DFT results

crystal & space group & system & functional & result \\
\hline
GdTaO4 & P2/c & - & TASK & largest spin moment on one atom 6.749 μB \\
CuMoZrHf & P4mm, #99 & - & HISS & density of states within about 0.2 eV of the Fermi level 0.687 states/eV per atom; mean Fermi velocity 4.745 10⁵ m/s \\
ZnAuPd & I4mm, #107 & - & PET-OMAD-S (machine-learned potential) & formation energy -0.35 eV per atom \\
ScSeO & Cmce & - & r2SCAN+D3(BJ)-ATM & volume 15.3 Å³ per atom \\
Cu2Ge & P-62m, #189 & - & PBEsol & density of states within about 0.2 eV of the Fermi level 0.295 states/eV per atom \\
Si2CSn & Fmm2 & -3% biaxial strain in the (010) plane & r²SCAN & lattice constant a 3.567 Å; lattice constant b 9.121 Å; lattice constant c 8.797 Å; density 4.337 g/cm³; mean distance to the nearest neighbour 1.973 Å; shortest distance from Sn to its first shell of neighbours 2.171 Å \\
PbHf2Ba3O9 & P-3m1, #164 & - & HISS & theoretical smallest direct gap 5.763 eV \\
CdAgNaSiTe4 & I-4, #82 & - & HSE06 & lowest optical phonon at the zone centre (negative if imaginary) 24.03 cm⁻¹ \\
In4AsSb3 & R3m & - & HSE12s & theoretical band gap 0.00 eV \\
Zr2WS2Se4 & P3m1 & - & r2SCAN+rVV10 & density of states within about 0.2 eV of the Fermi level 0.230 states/eV per atom \\
NiIrWSi3 & Pmm2, #25 & - & rVV10 & density of states within about 0.4 eV of the Fermi level 0.563 states/eV per atom \\
Sc2MgGeO6 & R3, #146 & - & B3PW91 & theoretical band gap 6.51 eV \\
BaCN2 & R-3m & -0.5% biaxial strain in the (0001) plane & PET-OMat-S (machine-learned potential) & volume 21.0 Å³ per atom \\
AgNi3Co2 & P4/mmm, #123 & - & MACE-MPA-0 (machine-learned potential) & highest zone-centre vibration of the computed cell 252.1 cm⁻¹ \\
AlAu2 & Cmc2_1, #36 & - & r2SCAN-L & volume 17.5 Å³ per atom \\
AuAg3O2 & R-3m, #166 & - & PBEsol & volume 17.3 Å³ per atom \\